Computed values

[PBEsol] lone Cu adatom on stepped Ir(111) at the B step (triangular microfacet): energy change for attachment to the step from the lower terrace, relative to the terrace site = -0.709 eV
[LAK with a full core hole on r2SCAN geometries] amorphous In-Ga-Zn-O (In:Ga:Zn = 2:1:1), O atom (neighbours Ga at 1.97 Å (which has 4 O), In at 2.19 Å (5 O), In at 2.24 Å (6 O), In at 2.34 Å (6 O)), pristine, quenched model 2, 1 eV broadening, energies calibrated against the measured ZnO peak (remark: not checked against measurements; a learned potential made the glass): maximum cross-section σ_max of the 1st of 3 O K-edge absorption peaks = 0.97 Mb, maximum cross-section σ_max of O K-edge absorption peak 2 of 3 = 0.98 Mb, O K-edge NEXAFS cross section at the 3rd of 3 maxima = 0.44 Mb
[LDA on r2SCAN+rVV10 geometries] polar tetragonal (P4mm) KNbO3(001) slab between the (001) faces of two short-circuited silver electrodes, 17 cation planes thick, ending in KO, fcc Ag strained to fit the film, abrupt single-domain model (remark: the same calculation in r2SCAN+rVV10 missed its lab check; sensitive to the k-mesh; carriers spilled into the film in r2SCAN+rVV10, so barriers and fields reflect a pinned band edge, not the interface; includes any change in the interface's bonding): change in electron barrier height on polarisation reversal (pointing away from the electrode minus towards it) = 0.64 eV
[B2GP-PLYP-D3(BJ)//ωB97X-D3(BJ)] e + InBr2I → I + InBr2+ + 2e (dissociative ionization, gas phase) (remark: not checked against measurements): thermodynamic energy threshold E_thr at 0 K = 10.41 eV
[HSE06 on r2SCAN geometries] InGaZnO4 in the amorphous phase, In atom (neighbours O at 2.08, 2.11, 2.20, 2.24, 2.25 and 2.41 Å; nearest metal Zn at 2.99 Å; 4.59 Å from the defect) at an O vacancy (charge +1; the missing O was bonded to 2 Ga and 1 Zn; nearest metals Ga at 1.7 Å, Zn at 1.9 Å, In at 2.8 Å, Ga at 2.8 Å and In at 3.4 Å) (remark: a learned potential made the glass; this form is never the stable one in HSE06): integrated s spin density within the atom's PAW sphere = 0.004 electrons, atomic p spin population (PAW sphere) = 0.002 electrons, d-projected spin population within the atomic PAW sphere = 0.001 electrons
[rev-vdW-DF2] HF adsorbed on Al-terminated θ-CuAl2(001) (remark: some starts fell apart, so it may be short-lived): ΔZPE_ads = 0.01 eV, net QTAIM charge on the adsorbate = -0.24 e, work function change upon adsorption at one adsorbate per 1.46 nm² = 0.04 eV, upper end of the adsorbate's harmonic vibrational spectrum = 2706 cm^-1
[rev-vdW-DF2] hydrogen-terminated silicon (110) with one hydrogen atom on every surface atom, band of the Si-H stretch of SiH bonded to three Si (the higher in wavenumber of 2 such; one mode per cell) at the reacting site after the step Si-H* + SiMe3(NMe2) → Si-SiMe3* + HNMe2, in-plane cell area of 1.3 nm² (remark: the product may have lower forms): harmonic frequency = 2151 cm^-1
[RPBE//r2SCAN+rVV10] uncovered (110) surface of TiO2 in the rutile structure, reaction Ti* + TaCl5(g) → [1 Ta in Ti's place, with 1 Cl adsorbed]* + TiCl4(g) at a top Ti atom (originally bonded to 5 O), surface area of 1.15 nm² per cell (remark: not checked against measurements; sensitive to the slab's thickness): ΔE_conv = -0.53 eV
[ωB97X-D3(BJ)] gaseous TiEt, name: ethyltitanium: Hirshfeld charge of the titanium atom = 0.26 e, total Hirshfeld charge of the C₂H₅ ligand = -0.27 e, Hirshfeld spin population on the Ti atom = 2.94, Hirshfeld spin population of the C2H5 ligand = 0.06
[r2SCAN+rVV10] OH-terminated α-cristobalite SiO2(101) with 4.9 single Si-OH groups per nm², band of the symmetric Si-O stretch of O bonded to two Si (mixed with the skeletal bend at Si bonded to C and three O; motion of the slab's own bonds; one mode per cell) at the reacting site after the step O-H* + Si(nPr)(OMe)3 → O-Si(nPr)(OMe)2* + MeOH, in-plane cell area of 1.6 nm² (remark: the product may have lower forms; less sure, as it couples to atoms that were held): band composition (share of the assigned motion) = 25 %
[r2SCAN-D4/SMD//B3LYP-D4 with no outer waters] aqueous complexation reaction [NiF(H2O)5]⁺ + F⁻ = [NiF2(H2O)4]⁰ + H2O (remark: the same calculation in ωB97M-V/SMD missed its lab check; the method's mean absolute error on like measurements is 8.8 log units): log₁₀ K_bind (25 °C) = 11.4
[ωB97M-V//PBE0-D3(BJ)] gas-phase reaction CH3F → CH2F + H: bond dissociation enthalpy, ΔH_298 = 420.3 kJ mol⁻¹, Gibbs free energy of reaction at 298 K and 1 bar = 384 kJ mol⁻¹, Gibbs free energy of reaction at 500 K and 1 bar = 358 kJ mol⁻¹, Gibbs free energy of reaction at 700 K and 1 bar = 330 kJ mol⁻¹
[optB88-vdW//rev-vdW-DF2] the reaction Ni(acac)2* → Ni(CH3C(O)CC(CH3)O)(acac)* + H* on Al/Ni-terminated NiAl(110) precovered with 1.2 acac per nm², 1.64 nm² cell, acac: acetylacetonate (remark: the same calculation in rev-vdW-DF2 missed its lab check on clean surfaces' barriers; any barrier to entering the layer is left out): transition-state level on the energy profile, with the gas-phase reactant as zero = -0.35 eV
[r2SCAN on HSE06 geometries] α-alumina (R-3c), Zr atom occupying an Al lattice site, charge 0, spin 1/2, about C1 symmetry, nucleus: Zr with 6 O at 1.99 to 2.19 Å, part of the defect and with the most spin: net spin within the atom's Voronoi cell = 0.697 electrons
[r2SCAN+rVV10] (2×2)-O_hcp/Ru(0001) at θ_O = 0.25, Br atom (bonded to 3 Ru of the surface) of reacted HBr (split into Br (on Ru) and H (on Ru)), adsorbed at an areal density of 0.99/nm² (remark: other products may be lower): adsorbate–substrate bond distance d(Br–Ru) = 2.60 Å, height relative to the topmost heavy atom of the surface before adsorption = 1.0 Å
[r2SCAN+rVV10] unsupported (011) nanosheet comprising 6 cationic layers of orthorhombic Pca21-ZrO2, spontaneous polarization along c, positive termination takes up 1 OH⁻ and negative termination 1 H⁺, both per 38 Å² (remark: not checked against measurements; sensitive to the arrangement of H; the k-mesh can miss a band edge): χ (bulk CBM, P⁺ surface) = 2.84 eV, depth of the bulk conduction band minimum below the vacuum level of the negative polar face = 1.81 eV